First-principles data

Formula; Space group; Theory; Remark; Result
monoclinic Ca₂Ru₃O₈; C2/m; r²SCAN; -; spontaneous polarisation 0.0 μC/cm²
monoclinic gallium niobate (GaNbO₄); C2/m; r²SCAN; -; spontaneous polarisation 0.0 μC/cm²
rhombohedral Mg₂FeRuO₆; R3; r2SCAN+U; -; "spontaneous polarisation 84.7 μC/cm²; switching barrier upper bound 88.3 meV/atom; polar well depth upper bound 58.7 meV/atom; ideal switching field upper bound 62.0 MV/cm; non-polar reference's energy above the crystal 58.7 meV/atom"
monoclinic AsSeS; P2₁; r2SCAN+rVV10; -; "spontaneous polarisation 0.0 μC/cm²; switching barrier upper bound 1.7 meV/atom; polar well depth upper bound -0.8 meV/atom; non-polar reference's energy above the crystal -0.8 meV/atom"
trigonal PbBAsO₅; P3₁; r²SCAN; -; "spontaneous polarisation 4.0 μC/cm²; switching barrier upper bound 3.3 meV/atom; polar well depth upper bound 3.3 meV/atom; ideal switching field upper bound 17.9 MV/cm; non-polar reference's energy above the crystal 3.3 meV/atom"
triclinic CrW₂TeO₁₂; P1; r²SCAN; -; "spontaneous polarisation 65.1 μC/cm²; switching barrier upper bound 84.1 meV/atom; polar well depth upper bound 84.1 meV/atom; ideal switching field upper bound 34.4 MV/cm; non-polar reference's energy above the crystal 84.1 meV/atom"
orthorhombic Sr₂NdCu₂GaO₇; Ima2; r²SCAN; 4f levels left out; "spontaneous polarisation 23.2 μC/cm²; switching barrier upper bound 44.8 meV/atom; polar well depth upper bound 44.8 meV/atom; ideal switching field upper bound 36.3 MV/cm; non-polar reference's energy above the crystal 44.8 meV/atom"
monoclinic PZT 75/25 (Pb₄Zr₃TiO₁₂); Pm; r²SCAN; -; "spontaneous polarisation 78.9 μC/cm²; switching barrier upper bound 43.7 meV/atom; polar well depth upper bound 43.7 meV/atom; ideal switching field upper bound 9.6 MV/cm; non-polar reference's energy above the crystal 43.7 meV/atom"